First-principles data

RaPb3Br8 in Pm-3m, #221 | r²SCAN+rVV10 | calculated direct band gap 3.10 eV | calculated band gap in the presence of spin-orbit coupling 2.52 eV
Ba3YRh2O9 in P-3m1, #164 | hybrid DFT (HSE06) | calculated direct band gap 0.72 eV